At the r²SCAN+rVV10 level, the (103) surface of CuInGa4Se8 [P-42m] (ending in Se over Se and Ga) shows a surface energy per unit area of 0.65 J/m².
According to r²SCAN, the (110) surface of Cs2B12H12 [Fm-3] (ending in H over 2 H, B and B2H2) has a surface energy per unit area of 0.11 J/m².
At the r²SCAN level, a (10-10)-oriented surface of Ca5Bi3O12 [No. 189] (O-terminated, with O and CaBi beneath) shows a surface energy per unit area of 0.83 J/m².
At the r²SCAN level, a (101)-oriented surface of PtP2O6 [No. 53] (terminated by a half-occupied layer of O, with O and P beneath) shows a surface energy per unit area of 0.91 J/m².
According to r²SCAN, a (001)-oriented surface of Sr3Zr2O7 [No. 139] (O-terminated, with Sr beneath) has a surface energy per unit area of 0.91 J/m².
At the r²SCAN level, a (10-10)-oriented surface of TbRhIn [No. 189] (Tb-terminated, with Rh beneath) shows a surface energy per unit area of 1.33 J/m².
At the r²SCAN level, a (010)-oriented surface of YPdGa2 [No. 63] (Y-terminated, with 2 Ga beneath) shows a surface energy per unit area of 1.22 J/m².
According to r²SCAN+U, the (10-14) surface of GaMoF6 [R-3] (ending in F over F and GaMoF2) has a surface energy per unit area of 1.04 J/m².
At the r²SCAN+U level, the (010) surface of ZnFeF4 [Cmmm] (ending in F over ZnFeF2) shows a surface energy per unit area of 0.64 J/m².
At the r²SCAN level, the (310) surface of DyNi2B2 [C2/c] (ending in NiB2 over Dy) shows a surface energy per unit area of 2.18 J/m².
At the r²SCAN+rVV10 level, the (010) surface of La6P5 [C2/m] (ending in half a plane of La2P over La2P2) shows a surface energy per unit area of 1.07 J/m².
At the r²SCAN level, a (100)-oriented surface of Sr2PtIrO6 [No. 12] (Sr-terminated, with O beneath) (remark: The ionisation energy lies outside the usual range, so it may be wrong) shows a surface energy per unit area of 1.41 J/m².
According to r²SCAN, a (103)-oriented surface of Sr2Cu3O4Cl2 [No. 139] (terminated by a half-occupied layer of Cu, with O2Cl beneath) has a surface energy per unit area of 0.68 J/m².
At the r²SCAN+rVV10 level, a (010)-oriented surface of Nd7S6Cl9 [No. 13] (terminated by 2 Cl, with 2 Cl and 2 Cl beneath) shows a surface energy per unit area of 0.42 J/m².
According to r²SCAN, a (20-1)-oriented surface of BaNiIn [No. 12] (Ba-terminated, with In beneath) has a surface energy per unit area of 0.74 J/m².
According to r²SCAN, a (110)-oriented surface of CaAu3Ga [No. 205] (terminated by a half-occupied layer of Ca2Ga2, with Au beneath) has a surface energy per unit area of 0.89 J/m².
At the r²SCAN level, a (31-3)-oriented surface of Ba3Ag4Au2 [No. 12] (Ba3Ag4Au2-terminated, with Ba3Ag4Au2 beneath) shows a surface energy per unit area of 0.67 J/m².
According to r²SCAN, the (110) surface of CsNbB2O6 [Pmn21] (ending in half a plane of O over B, half a plane of O and O) has a surface energy per unit area of 0.75 J/m².
According to r²SCAN, a (100)-oriented surface of BaSn(AsO4)2 [No. 12] (O-terminated, with O beneath) has a surface energy per unit area of 0.89 J/m².
At the r²SCAN level, a (01-12)-oriented surface of Ho2Zn17 [No. 166] (terminated by a half-occupied layer of Zn, with Ho beneath) shows a surface energy per unit area of 1.39 J/m².
According to r²SCAN, the (010) surface of Mg2Cu [Fddd] (ending in Mg over Mg2Cu2) has a surface energy per unit area of 1.11 J/m².
At the r²SCAN+rVV10 level, a (110)-oriented surface of C6H5Br3Se [No. 15] (H-terminated, with H2Br2 beneath) shows a surface energy per unit area of 0.13 J/m².
At the r²SCAN+rVV10 level, a (110)-oriented surface of gallium(III) selenide [No. 109] (terminated by a half-occupied layer of Ga2Se2, with Se beneath) shows a surface energy per unit area of 0.48 J/m².
According to r²SCAN, a (001)-oriented surface of LiMo2SbO8 [No. 15] (terminated by a half-occupied layer of LiO2, with O beneath) has a surface energy per unit area of 0.51 J/m².
At the r²SCAN level, a (0001)-oriented surface of ditungsten nitride [No. 194] (terminated by a half-occupied layer of N, with W beneath) shows a surface energy per unit area of 2.47 J/m².
According to r²SCAN, a (110)-oriented surface of CuAl2-type Zr2Rh (terminated by a half-occupied layer of Zr, with Zr beneath) has a surface energy per unit area of 1.83 J/m².
At the r²SCAN level, a (331)-oriented surface of beryllium carbide [No. 225] (Be-terminated, with C beneath) shows a surface energy per unit area of 2.11 J/m².
According to r²SCAN, the (001) surface of Na2Pd3O4 [Immm] (ending in Na over 2 O) (remark: The ionisation energy lies outside the usual range, so it may be wrong) has a surface energy per unit area of 0.48 J/m².
At the r²SCAN+rVV10 level, a (001)-oriented surface of Ba2ErCl7 [No. 14] (Cl-terminated, with Ba, Cl and Cl beneath) shows a surface energy per unit area of 0.44 J/m².
At the r²SCAN+rVV10 level, a (10-10)-oriented surface of La3TiBi5 [No. 193] (La-terminated, with Bi beneath) shows a surface energy per unit area of 0.70 J/m².
According to r²SCAN, the (110) surface of CaSiP2 [I-42d] (ending in P over CaSi) has a surface energy per unit area of 0.73 J/m².
At the r²SCAN level, a (001)-oriented surface of BiAl(BO3)2 [No. 5] (terminated by a half-occupied layer of Bi, with O beneath) shows a surface energy per unit area of 0.93 J/m².